aluminium nitride (AlN) (space group P63mc), ordered alloy with Si substituting for 1 of 8 Al atoms, wurtzite-type, uncharged Al7SiN8 cell in space group P3m1, [0001] tensile loading with all other stresses relaxed to zero | r2SCAN (remark: run without spin, though a magnetic state lies lower at the highest stress) | true tensile stress σ at ε = 1%: 3.07 GPa | true tensile stress σ at ε = 2.5%: 7.96 GPa | true tensile stress σ at ε = 5%: 16.3 GPa | true tensile stress σ at ε = 7.5%: 24.1 GPa | true tensile stress σ at ε = 10%: 30.4 GPa | true tensile stress σ at ε = 12.5%: 31.8 GPa
amorphous indium gallium oxide with an atomic In:Ga ratio of 1:1, O atom (of a hydroxyl; neighbours Ga at 1.94 Å (which has 4 O), In at 2.15 Å (5 O); H at 0.970 Å; 0.97 Å from the defect) at interstitial H (charge -1; as a hydroxyl; nearest metals Ga at 2.4 Å, In at 2.6 Å, Ga at 2.9 Å, Ga at 3.0 Å and Ga at 3.1 Å) | r2SCAN ΔSCF (remark: a learned potential made the glass; metals trap two of the electrons, and in HSE06 such forms are almost never as stable as charge +1; includes a lasting rearrangement of the glass; without the cell's charged background, about 0.2 eV higher per unit of positive charge) | O 1s BE shift vs. mean O BE of the defect-free film: 1.50 eV